DFT results

With PET-OMAD-S (machine-learned potential), we obtain for SnWS₄ (Imma, #74) (+1.5% (001) biaxial strain, out-of-plane dimension fixed) a ΔE vs. the undeformed cell of 2.701 meV atom⁻¹ and an average in-plane stress (σxx + σyy)/2 (tensile > 0) of 1.298 GPa.

Calculations on Hf₃ZrC₂N₂ (C2/m, #12) ((001) biaxial strain, ε = +2.4%) with PET-OMat-S (machine-learned potential) yield a ΔE vs. the undeformed cell of 21.46 meV atom⁻¹ and an average in-plane stress (σxx + σyy)/2 (tensile > 0) of 11.28 GPa.

With PET-OMat-S+D3(BJ) (machine-learned potential), we obtain for KCoO₂ (Cmme, #67) ((001) biaxial strain, ε = +3%) a ΔE vs. the undeformed cell of 14.57 meV atom⁻¹ and an average in-plane stress (σxx + σyy)/2 (tensile > 0) of 5.291 GPa.

With EAM (force field), we obtain for MgPb (Pmma, #51) ((001) biaxial strain, ε = -1.5%) (remark: doubtful: it relaxed to a cell whose proportions differ from the given one's by over 8%) a ΔE vs. the undeformed cell of 2.194 meV atom⁻¹ and an average in-plane stress (σxx + σyy)/2 (tensile > 0) of -0.935 GPa.

With EAM (force field), we obtain for Ni₇Au (Fm3̄m, #225) (+4.5% shear, axes [110] and [001]) a ΔE vs. the undeformed cell of 7.363 meV atom⁻¹ and a tangential stress of 4.470 GPa.

With rigid-ion Morse (force field), we obtain for Ba₂ZrTiO₆ (P4/mmm, #123) ((110) biaxial strain, ε = +3%) a ΔE vs. the undeformed cell of 20.60 meV atom⁻¹ and an average in-plane stress (σxx + σyy)/2 (tensile > 0) of 7.509 GPa.

Calculations on CuAu-ordered InGaSb₂ ((001) biaxial strain, ε = -1%) with LDA yield a ΔE vs. the undeformed cell of 1.705 meV atom⁻¹ and an average in-plane stress (σxx + σyy)/2 (tensile > 0) of -0.770 GPa.

With PBE+D3(BJ), we obtain for γ-gallium monoselenide (R3m, #160) ((0001) biaxial strain, ε = +1.5%) a ΔE vs. the undeformed cell of 3.358 meV atom⁻¹ and an average in-plane stress (σxx + σyy)/2 (tensile > 0) of 1.555 GPa.

Calculations on TaNb₂C₃ (R32, #155) (uniaxially strained by -1.5% along [0001]) with PET-MAD-S 1.6 (machine-learned potential) yield a ΔE vs. the undeformed cell of 5.274 meV atom⁻¹ and a σ_uniaxial (tensile > 0) of -9.585 GPa.

With PBE, we obtain for SrPbTi₂O₆ (P4/mmm, #123) (uniaxially strained by -2% along [001]) a ΔE vs. the undeformed cell of 4.014 meV atom⁻¹ and a σ_uniaxial (tensile > 0) of -5.261 GPa.

With PET-OMat-S (machine-learned potential), we obtain for lead(II) metavanadate (Pnma, #62) (+3.6% shear, axes [001] and [010]) a ΔE vs. the undeformed cell of 2.267 meV atom⁻¹ and a tangential stress of 1.472 GPa.

Calculations on CuPt-ordered Ga₂PAs (uniaxially strained by +1% along [112̄0]) with PBE yield a ΔE vs. the undeformed cell of 0.731 meV atom⁻¹ and a σ_uniaxial (tensile > 0) of 1.139 GPa.